According to PET-OMat-S (machine-learned potential), SrIrCoSi2 in I-4m2 has a bulk modulus B$_{0}$ of 87 GPa.

According to DFT-HSE06, Rb$_{2}$SeCl$_{4}$IBr in I4mm (+0.75% shear strain between [100] and [001]) has a calculated minimum direct band gap of 2.803 eV.

According to DFT-PBEsol, Sc2RuPd in P4/mmm has a lowest zone-centre optic mode frequency (negative when imaginary) of 130.5 1/cm.

According to rVV10, LuAlBr$_{4}$Cl$_{2}$ in C2 has a formation enthalpy of -1.84 eV per atom.

According to DFT-PBEsol, Mg$_{2}$SnO$_{4}$ (magnesium orthostannate) in Pbam has a volume of 11.2 Å3/atom.

At the DFT-r2SCAN level, ordered Al$_{0.5}$Ga$_{0.5}$Sb$_{0.25}$As$_{0.75}$ in Pmm2 shows a volume of 24.3 Å3/atom.

According to DFT-r2SCAN, V$_{2}$BC in Amm2 has a density of electronic states g(E) within roughly 0.2 eV on either side of the Fermi level of 0.485 states/eV per atom and an average v$_{F}$ of 4.173 10⁵ m/s.

According to DFT-HSE06, Rh$_{4}$Ni in Immm has a lowest zone-centre optic mode frequency (negative when imaginary) of 114.0 1/cm.

According to DFT-PBEsol, LaAlBr6 in Fm-3m (remark: without LO-TO splitting) has a top zone-centre optical mode of 265 1/cm.

At the DFT-HSE06 level, Pt$_{5}$Sn in P$\bar{6}$2m (remark: without LO-TO splitting) shows a top zone-centre optical mode of 175 1/cm.

According to DFT-PBEsol, YAl in Cmcm has a lowest zone-centre optic mode frequency (negative when imaginary) of 122.6 1/cm.

According to DFT-r2SCAN, ZnAu in P$\bar{3}$m1 (3 + 3 superlattice) has a density of electronic states g(E) within roughly 0.4 eV on either side of the Fermi level of 0.289 states/eV per atom, an intraband plasma frequency ω$_{p}$ (isotropic average) of 7.961 eV, an in-plane Drude plasma frequency of 8.612 eV, a free-carrier plasma energy in the c direction of 6.466 eV, a direction-averaged resistivity scaling figure of merit (ρ$_{0λ}$) of 9.436 10⁻¹⁶ Ω m² and a ρλ figure of merit for basal-plane transport of 7.949 10⁻¹⁶ Ω m².

At the PBEsol0 level, stibnite antimony(III) sulfide shows a calculated minimum direct band gap of 2.720 eV. Measurements on it find a smallest direct gap of 1.72 eV (single crystal, optical absorption).

According to DFT-r2SCAN, Ti$_{3}$Mo$_{2}$Si$_{2}$C$_{7}$ in R3m (-1.5% biaxial strain in the (0001) plane) has a volume of 12.0 Å3/atom.

At the WC level, CuGa$_{3}$P$_{2}$Te$_{2}$ in P$\bar{4}$m2 (remark: without LO-TO splitting) shows a top zone-centre optical mode of 343 1/cm.

At the DFT-HSE06 level, Y$_{2}$SSe$_{2}$ in Immm (+3% biaxial strain in the (100) plane) shows a calculated minimum direct band gap of 2.417 eV.